First-principles data

| Crystal | System | Method | Remark | Result |
|---|---|---|---|---|
| a-SiO2 surface at a coverage of 4.1 OH/nm² | band of the O-H stretch of OH bonded to Si (one mode per cell) at the reacting site after the step O-H* + O-HfI3* → (O)2HfI2* + HI (earlier: HfI4 binds at O-H and loses I as HI), 1.5 nm² cell | GGA-PBEsol | such values missed their lab check in r2SCAN+rVV10; one small patch, and a learned potential made the glass; the product may have lower forms | ω_harm 3684 cm⁻¹ |
| Si(100)-(2×1) with the dangling bond of each dimer atom saturated by H | band of the C-C stretch of CH bonded to two C and Ru (mixed with the bend of CH bonded to two C and Ru; the 3rd highest in wavenumber of 3 such; 2 modes per cell) at the reacting site after the step Si-H* + Ru(EtCp)(dmpd) → Si-Ru(EtCp)* + Hdmpd (dmpd = 2,4-dimethylpentadienyl), 1.2 nm² cell | r²SCAN+rVV10 | the product may have lower forms | intensity-weighted ⟨ν̃_harm⟩ 1375 cm⁻¹; harmonic freq. (deuterated, H → D) 1313 cm⁻¹ |
| As1 Ga1 | interstitial N atom, charge -1, Cs symmetry, local vibrational mode: the highest of 3 | r²SCAN | - | harmonic vibrational wavenumber 810 cm⁻¹; harmonic wavenumber for a supercell of 64 lattice sites with single-k-point sampling 818 cm⁻¹; harmonic frequency ω with nitrogen-15 substituted for the defect's nitrogen-14 atom 785 cm⁻¹ |
| NH2/NH-terminated β-Si3N4(0001) (6.0 NH2 nm⁻², 6.0 NH nm⁻²) | gain peak (mostly the bend of NH bonded to two Si) in the infrared difference spectrum (after less before, reacting groups only, field normal to the surface, 20 cm-1 line width) of the step N-H* + SiPh(OMe)3 → N-SiPh(OMe)2* + MeOH, 1.5 nm² cell | r²SCAN+rVV10 | such values missed their lab check in r2SCAN+rVV10; the product may have lower forms | ω_harm 1237 cm⁻¹ |